{"formula": "monoclinic HfO2", "case": "La–La defect pair (La_Hf–La_Hf)", "xc": "hybrid DFT (HSE06)", "remark": "the host may rearrange around La_Hf–La_Hf(0)", "E_bind for neutral defects (positive = bound) [eV]": 0.83}
{"formula": "4H-SiC", "case": "P–B defect pair (P_Si–B_C)", "xc": "hybrid DFT (HSE06)", "E_bind for B_C⁰ + P_Si⁺ → (B_C–P_Si)⁺ (positive = bound) [eV]": 0.73, "E_bind for B_C⁻ + P_Si⁺ → (B_C–P_Si)⁰ (positive = bound) [eV]": 1.21}
{"formula": "wurtzite GaN", "case": "Mn–Ca defect pair (Mn_Ga–Ca_Ga)", "xc": "DFT (r2SCAN)", "E_bind for Ca_Ga⁰ + Mn_Ga⁺ → (Ca_Ga–Mn_Ga)⁺ (positive = bound) [eV]": 1.46, "E_bind for Ca_Ga⁻ + Mn_Ga⁺ → (Ca_Ga–Mn_Ga)⁰ (positive = bound) [eV]": 0.83, "E_bind for Ca_Ga⁻ + Mn_Ga⁰ → (Ca_Ga–Mn_Ga)⁻ (positive = bound) [eV]": 0.36, "E_bind for Ca_Ga⁻ + Mn_Ga⁻ → (Ca_Ga–Mn_Ga)²⁻ (positive = bound) [eV]": -0.43}
{"formula": "α-quartz SiO2", "sg": "P3221", "case": "As on Si's site next to Zr on Si's site", "xc": "hybrid DFT (HSE06)", "E_bind for p-type limit, E_F = E_v (positive = bound) [eV]": 0.25, "E_bind for E_F = E_v + E_g/2 (positive = bound) [eV]": 0.25, "E_bind for neutral defects (positive = bound) [eV]": 0.36}
{"formula": "monoclinic ZrO2", "case": "La–Hf defect pair (La_Zr–Hf_Zr)", "xc": "DFT (r2SCAN)", "remark": "the host may rearrange around Hf_Zr–La_Zr(+1); the host may rearrange around La_Zr(+1)", "E_bind for Hf_Zr⁰ + La_Zr⁺ → (Hf_Zr–La_Zr)⁺ (positive = bound) [eV]": 0.03}
{"formula": "β-Ga2O3", "sg": "C2/m", "case": "vacancy–Be defect pair (V_Ga–Be_Ga)", "xc": "hybrid DFT (HSE06)", "remark": "Be_Ga–v_Ga can rearrange into a lower defect; the host may rearrange around v_Ga(-2); v_Ga can rearrange into a lower defect", "E_bind for E_F = E_v + E_g/2 (positive = bound) [eV]": -0.12}
{"formula": "InGaZnO4", "sg": "P2/m", "case": "vacancy–Mg defect pair (V_In–Mg_Zn), atomically ordered alloy", "xc": "PBE0", "remark": "the host may rearrange around Mg_Zn–v_In(0); Mg_Zn–v_In can rearrange into a lower defect; the host may rearrange around v_In(0)", "E_bind for Mg_Zn⁰ + V_In⁰ → (Mg_Zn–V_In)⁰ (positive = bound) [eV]": -0.25}
{"formula": "wurtzite AlN", "case": "Y–Ge defect pair (Y_Al–Ge_Al)", "xc": "DFT (r2SCAN)", "remark": "the host may rearrange around Ge_Al–Y_Al(-1)", "E_bind for Ge_Al⁻ + Y_Al⁰ → (Ge_Al–Y_Al)⁻ (positive = bound) [eV]": 0.37}
{"formula": "ordered Hf0.5Zr0.5O2", "sg": "Pc", "case": "H–Al defect pair (H_i–Al_Zr), atomically ordered alloy", "xc": "hybrid DFT (HSE06)", "E_bind for E_F = E_v + E_g/2 (positive = bound) [eV]": 0.81, "E_bind for n-type limit, E_F = E_c (positive = bound) [eV]": -0.01, "E_bind for neutral defects (positive = bound) [eV]": 5.05}
{"formula": "alpha-Al2O3", "case": "Cu–Zn defect pair (Cu_i–Zn_Al)", "xc": "PBE0", "remark": "Zn_Al–Cu_i(+2) can rearrange into a lower defect; Zn_Al–Cu_i can rearrange into a lower defect", "E_bind for Zn_Al⁰ + Cu_i²⁺ → (Zn_Al–Cu_i)²⁺ (positive = bound) [eV]": 1.32}
{"formula": "wurtzite ZnO", "sg": "P6_3mc", "case": "vacancy–Li defect pair (V_O–Li_Zn)", "xc": "hybrid DFT (HSE06)", "remark": "Li_Zn probably holds its hole too weakly here", "E_bind for Li_Zn⁻ + V_O²⁺ → (Li_Zn–V_O)⁺ (positive = bound) [eV]": 1.39, "E_bind for Li_Zn⁻ + V_O⁰ → (Li_Zn–V_O)⁻ (positive = bound) [eV]": 0.21}
{"formula": "CaF2", "sg": "Fm-3m", "case": "vacancy of Ca next to interstitial F", "xc": "DFT (r2SCAN)", "remark": "the host may rearrange around v_Ca–F_i(+2); the host may rearrange around v_Ca(+1); a lower state of v_Ca(+1) may be missing; the host may rearrange around F_i(+1)", "E_bind for V_Ca⁺ + F_i⁺ → (V_Ca–F_i)²⁺ (positive = bound) [eV]": 0.68}